GeZn2 [Fm-3m, #225] by WC → lowest zone-center optical phonon frequency (negative if imaginary) 164.1 cm^-1
Sb2SnZn [R3m, #160] by PET-MAD-S 1.6 (machine-learned potential) → lowest zone-center optical phonon frequency (negative if imaginary) 37.48 cm^-1
GeO8Zr3 [I-42m, #121], +2% biaxial strain in the (110) plane by GGA-PBEsol → lowest zone-center optical phonon frequency (negative if imaginary) 109.3 cm^-1, average electronic part of the relative permittivity 5.254, polarization-averaged long-wavelength refractive index 2.292
ScInW2O8 [P-3m1], at 4 GPa by GGA-PBEsol → lowest zone-center optical phonon frequency (negative if imaginary) -50.32 cm^-1, average electronic part of the relative permittivity 3.988, polarization-averaged long-wavelength refractive index 1.997, refractive index difference n_e − n_o -0.116
Al3PAs2 [Imm2], at 4 GPa by r²SCAN → lowest zone-center optical phonon frequency (negative if imaginary) 98.87 cm^-1, κ_l,avg (300 K) 60.25 W/(m·K), directionally averaged lattice thermal conductivity at 300 K without isotope scattering 60.25 W/(m·K)
MoSnO4 [P213] by CHGNet 0.3.0 (machine-learned potential) → lowest zone-center optical phonon frequency (negative if imaginary) -36.83 cm^-1
MnO6SnSr2 [I4/m, #87], +2.4% biaxial strain in the (001) plane, other dimensions held by HSE → lowest zone-center optical phonon frequency (negative if imaginary) -73.14 cm^-1
Au2SrZr [P4/mmm, #123] by PET-OMat-S (machine-learned potential) → lowest zone-center optical phonon frequency (negative if imaginary) 56.10 cm^-1